Calculated properties

In2Ga2AlAs5 in Cm, Sn substituting for In (site 1 of 2), 1 in 6 | DFT (PBEsol) | calculated occupied-unoccupied gap 0.000 eV
HfTiSO in P3m1, neutral S vacancy, 36-atom cell | DFT (PBEsol) | calculated occupied-unoccupied gap 0.000 eV
Ge4 Si3 in Cm, #8, neutral missing Si atom (VSi) (site 5 of 6), calculated in a cell of 42 atoms | GFN1-xTB (tight binding) | calculated occupied-unoccupied gap 0.000 eV
Na2PdC2 (sodium palladium carbide) in P-3m1, #164, B-on-C substitution (BC), 1-in-12 replacement | PBE0 | calculated occupied-unoccupied gap 0.000 eV
As3 Ga5 Sb2 in Cm, #8, neutral Ga-on-Sb antisite (GaSb) (site 2 of 2), calculated in a cell of 30 atoms | DFT (PBEsol) | calculated occupied-unoccupied gap 0.000 eV
Ge7 Si3 in R3m, #160, neutral missing Si atom (VSi) (site 2 of 3), calculated in a cell of 30 atoms | DFT (PBEsol) | calculated occupied-unoccupied gap 0.000 eV
LaAlSi (lanthanum aluminum silicide) in I41md, #109, Ge-on-Si substitution (GeSi), 1-in-10 replacement | DFT (PBE) (remark: doubtful) | calculated occupied-unoccupied gap 0.000 eV
SiGe in P-3m1, neutral Cu interstitial, 36-atom cell | GFN1-xTB (tight binding) | calculated occupied-unoccupied gap 0.000 eV